DFT results

When Gd3Ag3Si2Ge (P-62m) is calculated with HSE06 (remark: doubtful: it includes the strain energy of another functional's geometry), the ΔH_f is -0.62 eV/atom. We ran PET-OMat-S (machine-learned potential) on WNi2 (Immm) and found that its ΔH_f is -0.08 eV/atom. When Sc2Pd2Ag (P4/mbm) is calculated with HSE06 (remark: doubtful: it includes the strain energy of another functional's geometry), the ΔH_f is -0.82 eV/atom. When Sc6Sn2O (Fm-3m) is calculated with HSE06 (remark: doubtful: it includes the strain energy of another functional's geometry), the ΔH_f is -1.05 eV/atom.